Nb2PdSi2 in Immm, +1.5% uniaxial strain along [100] by DFT (r2SCAN) -> density of states N(E) averaged over approximately EF ± 0.2 eV 0.298 states/eV per atom, total energy per atom referenced to zero strain 2.412 meV atom⁻¹, axial stress under uniaxial loading (tensile positive) 3.443 GPa